Calculated properties

With HSE06, we obtain for a neutral oxygen vacancy (site 2 of 3) in BaSn2O3 (space group #29) (24 atoms/cell) a calculated widest gap near the Fermi level of 0.731 eV and a calculated gap between filled and empty levels of 0.731 eV.